formula & case & method & remark & result \\
\hline
NH$_{3}$ adsorbate on Si(111) with a complete Si–OH termination layer & adsorbed as the whole molecule, 0.87 per square nanometre & rev-vdW-DF2//r2SCAN+rVV10 & not checked against measurements; an idealized termination & E$_{ad}$ (negative values indicate attraction to the surface) -0.73 eV \\
HfCp(NMe2)3 adsorbed on α-quartz SiO2(0001) with 9.7 geminal silanols per nm² & coverage 0.70 per nm², intact & HSE06-D3//r2SCAN+rVV10 & the same calculation in r2SCAN+rVV10 missed its lab check; at best metastable, as a reacted form is lower in r2SCAN+rVV10 & E$_{ad}$ (negative values indicate attraction to the surface) -0.78 eV \\
MeOH adsorbed on amorphous Al2O3 with 7.2 OH per nm² & adsorbed as the whole molecule, 0.90 per square nanometre & RPA+rSE@PBEsol//r2SCAN+rVV10 & not checked against measurements; one small patch, and a learned potential made the glass; the surface is metastable, as it has a lower form & E$_{ad}$ (negative values indicate attraction to the surface) -1.09 eV \\
CF2 adsorbed on hydroxylated monoclinic HfO2(-111), with 2.3 terminal OH and 2.3 bridging OH per nm² & coverage 0.76 per nm², intact & RPBE-D3//r2SCAN+rVV10 & not checked against measurements; at best metastable, as a reacted form is lower in r2SCAN+rVV10; a bond of the surface opens & E$_{ad}$ (negative values indicate attraction to the surface) -1.11 eV \\
CH3CH(CH3)CH3 adsorbed on Ru(10-15) & - & RPBE//rev-vdW-DF2 & the same calculation in rev-vdW-DF2 missed its lab check & adsorption energy, with more negative values meaning stronger binding 0.19 eV; formation energy referenced to gas-phase CH$_{4}$ and H$_{2}$ 2.55 eV \\
SiMe3(NEt2) adsorbed on bare Mo(110) & coverage 0.89 per nm², intact & vdW-DF2 & the same calculation in r2SCAN+rVV10 missed its lab check & E$_{ad}$ (negative values indicate attraction to the surface) -0.58 eV \\